Calculated properties

Q: What does HSE06 give for an In atom (bonded to 6 O at 2.09 to 2.31 Å; 2.2 Å into the amorphous InGaZnO4 from the interface) in a stack of bilayer of a-SiO2 on top of a-InGaZnO4 (remark: one small model of the interface)?
A: The ground-state IAO charge of In is 1.27 e.

Q: What does optB88-vdW//rev-vdW-DF2 give for C2H6* → C2H5* + H* on Pt(111) (remark: not checked against measurements)?
A: The surface reaction energy ΔE, each adsorbate in its own cell is -0.10 eV.